Calculated properties

monoclinic Ti2PoO6 (space group C2, No. 5) was studied in r²SCANh, where its calculated band gap equals 3.05 eV.
tetragonal Os3Al2Ge2Si (space group P-4n2, No. 118) was studied in HSE06 hybrid DFT, where its calculated band gap equals 1.31 eV.
cubic ordered BeTe0.75Se0.25 (space group P-43m, No. 215) was studied in DD-r²SCANH with spin-orbit coupling, where its calculated band gap equals 2.82 eV.
monoclinic Sr2Ru3O8 (space group C2/m, No. 12) was studied in HSE06 hybrid DFT, where its calculated band gap equals 1.90 eV.
Zn4SiO6 (space group P21) was studied in TASK, where its calculated band gap equals 3.42 eV.
Ge6Sb3As (space group Pm) was studied in HSE06+D3, where its calculated band gap equals 0.63 eV.
Within HSE06 hybrid DFT, CsB6As5 (space group C2/m) is found to have a calculated band gap of 1.79 eV.
Within DD-RSH-CAM with spin-orbit coupling, monoclinic Ca7Pb6La2Ge6Si3O34 (space group Pm, No. 6) is found to have a calculated band gap of 5.12 eV.
Within HSE06 hybrid DFT, monoclinic Be2Ge3O8 (space group P2_1/c, No. 14) is found to have a calculated band gap of 4.81 eV.
Within HSE06 hybrid DFT, orthorhombic Mg2GeTe4 (space group Pnma, No. 62) is found to have a calculated band gap of 1.14 eV.
trigonal TlNi3ScHf3Te8 (space group P3m1, No. 156) was studied in HSE06 hybrid DFT, where its calculated band gap equals 0.80 eV.
Within r²SCAN+rVV10, Hf3Se4 (space group P63/mmc) is found to have a calculated band gap of 0.00 eV.
Within HSE06 hybrid DFT, Bi2WO6 (space group P2/c) is found to have a calculated band gap of 3.88 eV.
Cs7NaPb8 (space group Pa-3) was studied in HSE06 hybrid DFT, where its calculated band gap equals 1.38 eV.
Within r2SCAN meta-GGA, cubic Ba4Al7Ge16 (space group P-43n, No. 218) is found to have a calculated band gap of 0.00 eV.
Within HSE06 hybrid DFT, tetragonal ordered NaIn0.5Ga0.5Sn2 (space group I-42d, No. 122) is found to have a calculated band gap of 0.81 eV.